| Crystal | Space group | System | Functional | Remark | Result |
|---|---|---|---|---|---|
| [V(H2O)6]³⁺(aq) + H2PO4⁻(aq) ⇌ [V(H2PO4)(H2O)5]²⁺(aq) + H2O | - | ligand, in any protonation state: phosphate | ωB97M-V/SMD//B3LYP-D4 with no outer waters | this method missed its lab check; the method's mean absolute error on like measurements is 9.3 log units | common logarithm of the equilibrium binding constant at 25 °C 11.3; standard Gibbs free energy of reaction at 25 °C -64.6 kJ/mol |
| zinc-blende SiGe | F-43m | vacancy of Si next to interstitial O, an ordered alloy, net spin 1 μB at charge -1 and 0 μB at charge -2 | HSE | the same atoms are lower as another defect | ΔQ (-1/-2) 2.44 amu^½ Å; largest atomic displacement between the -1 and -2 charge states 0.14 Å |
| monoclinic gallium sesquioxide | - | vanadium substituting for Ga, Ga site surrounded by 4 O atoms averaging 1.84 Å away, m_tot(q = +2) = 0 μB, m_tot(q = +1) = 1 μB, q = +1 not in its ground-state configuration | r2SCAN + one-dimensional multiphonon theory with HSE06 coupling | the host also self-traps holes; the repulsion is overstated; such values missed their lab check badly, and real capture can be far faster | hole trapping cross-section at 300 K, direct multiphonon mechanism, trap charge +1 before capture 4.3e-21 cm² |
| gas-phase ion-pair formation e⁻ + Te(OH)(OtBu) → Te(OtBu)⁺ + OH⁻ + e⁻ | - | - | CCSD(T)//ωB97X-D3(BJ) | not checked against measurements | thermodynamic energy threshold E_thr at 0 K 9.07 eV |
| elemental silicon | - | Se_Si-Ga_Si associate, N↑ − N↓ equivalent to 0 μB at q = +1 and 1 μB at q = 0 | r²SCAN | depends on the cell's size; such values missed their lab check | lattice relaxation energy in charge state +1, starting from the relaxed structure of charge state 0 0.03 eV; HR factor, q = +1, starting at the q = 0 geometry 1.6; effective phonon frequency ħΩ for charge state +1 in the +1/0 configuration coordinate diagram 22 meV; lattice relaxation energy in charge state 0, starting from the relaxed structure of charge state +1 0.03 eV; HR factor, q = 0, starting at the q = +1 geometry 1.5; effective phonon frequency ħΩ for charge state 0 in the +1/0 configuration coordinate diagram 20 meV |
| reaction of the H2F3⁻ anion with Si(OH)2F–OSi(OH)3 (model compound for SiO2) that cleaves the Si–O linkage in water | - | plus 3 explicit H2O, etchant conc. 1 M, proceeding associatively | PBE0-D3(BJ)/SMD//B3LYP-D4 | this method missed its lab check | free energy of the pre-reaction complex with respect to the isolated reactants at 25 °C -12.0 kJ/mol |
| hydroxylated monoclinic HfO2(-111), with 2.3 terminal OH and 2.3 bridging OH per nm² | - | reaction O-H* + CoCp(CO)2 → O-Co(CO)2* + CpH (first ligand exchange), 1.31 nm² cell | RPBE//r2SCAN+rVV10 | r2SCAN+rVV10 missed its lab check on barriers; a spin crossing wasn't calculated; its electronic state is in doubt; the barrier may be largely the molecule's release from another site | energy barrier measured from the adsorbed state 1.99 eV; apparent activation energy (TS relative to the separated reactants) 2.47 eV; reverse reaction barrier, largest minimum-to-saddle-point rise 0.88 eV |
| NiCl2* on Ni(111) | - | - | detailed balance with unit sticking on optB88-vdW//rev-vdW-DF2 | the same calculation in rev-vdW-DF2 missed its lab check on binding energies | log10 k_des(200 °C) in s⁻¹ -16.1; log10 k_des(300 °C) in s⁻¹ -10.4; log10 k_des(400 °C) in s⁻¹ -6.5 |
| the reaction HF* → F* + H* on Si-terminated PtSi(011) (axes b < a < c) precovered with 5.7 F per nm² | - | 1.58 nm² cell | harmonic transition-state theory on optB88-vdW//rev-vdW-DF2 | the same calculation in rev-vdW-DF2 missed its lab check on clean surfaces' barriers; the surface itself rearranges; the layer rearranges into a lower form than its reference; an adsorbed state may be short-lived; counts from the reactant's rearranged layer; the top may be too high, as its layer is in a higher form than the reactant's | log10 of the reverse rate constant in s⁻¹ at 300 °C, per site at unit coverages -1.3 |
| amorphous oxide with a metal composition of In:Ga:Zn = 3:2:1 | - | O atom (bonded to 1 In, 2 Ga and 1 Zn at 1.84 to 2.62 Å), defect-free quenched configuration #3 | HSE06 on r2SCAN geometries | such values missed their lab check; a learned potential made the glass; the sign means little, as η is near 1 | ¹⁷O quadrupole coupling constant (C_Q) 2.86 MHz |
| amorphous oxide with a metal composition of In:Ga:Zn = 1:3:6 | - | O atom (bonded to 2 Ga and 1 Zn; to 2 Ga and 2 Zn without the defect; 2.41 Å from the defect) at an O vacancy holding one H (charge -1; as H on metal; the missing O was bonded to 1 Ga and 3 Zn; nearest metals Zn at 1.9 Å, Zn at 2.0 Å, Ga at 2.1 Å, Zn at 2.7 Å and Ga at 2.8 Å) | HSE06 on r2SCAN geometries | such values missed their lab check; a learned potential made the glass; metals trap two of the electrons, and in HSE06 such forms are almost never as stable as charge +1 | ¹⁷O quadrupole coupling constant (C_Q) -3.74 MHz |
| α-cristobalite SiO2(101) surface with 4.9 single silanol groups per nm² | - | C atom (in C13H17O4Zr; bonded to H, 2 C and Zr; C-C 1.49 to 1.53 Å, C-Zr 2.30 Å) of the adsorbed product of the step O-Zr(MeCp)2(OMe)* + O3 → O-Zr(MeCp)(OMe)(MeCpO3)* (earlier: Zr(MeCp)2Me(OMe) binds at O-H and loses Me as CH4), surface coverage 0.61 nm⁻² | r2SCAN ΔSCF on r2SCAN+rVV10 geometries | its lab check passed, but had no case like this; the product may have lower forms | C 1s BE (vs. E_vac of the adsorbate-free surface, one-point calibration to experiment) 289.63 eV |
| a single Rh adatom on monolayer 1T-ZrS2 | - | - | GGA-PBEsol | the same calculation in r2SCAN+rVV10 missed its lab check on metal adatoms | atomic adsorption energy with respect to the isolated atom (negative means binding) -5.779 eV |
| a free-standing (101) film of 6 cation layers cut from tetragonal (P42/nmc) HfO2 | - | indexed on a 3.6 × 3.6 × 5.2 Å cell, with 2 H2O taken up on each face, doped with 1 La for Hf and 1 interstitial H per 45 Å² cell, dopants in the second cation layer at the face with the lower vacuum level before doping | PBEsol on r2SCAN+rVV10 geometries | the same calculation in r2SCAN+rVV10 missed its lab check; the doped film is only metastable | dopant segregation energy (mid-film reference, negative when segregation is favored) -0.031 eV per La |
| Al2SbAs | P-4m2 | Ru_Al defect, ordered alloy | DD-RSH-CAM | - | ZPL (h⁺ capture at q = -1) 1.06 eV; Franck–Condon relaxation energy on hole trapping by the -1 charge state 0.24 eV; average phonon energy ⟨ħω⟩ for hole trapping at a defect of charge -1 24 meV; Huang–Rhys factor (lower bound) for hole capture in the -1 charge state 9.8; crossing-point barrier for nonradiative multiphonon hole capture by the center in charge state -1 0.71 eV; PL peak position for radiative hole capture by the -1 charge state 0.82 eV |
| antipolar o-ZrO2 (Pbca) with 6.25% of cation sites occupied by Sr and 6.25% by W | - | fully relaxed, single Zr28Sr2W2O64 SQS | GGA-PBEsol | not checked against measurements | smallest of the three pseudocubic lattice parameters 5.052 Å; intermediate pseudo-cubic cell parameter 5.100 Å; longest pseudocubic lattice constant 5.254 Å |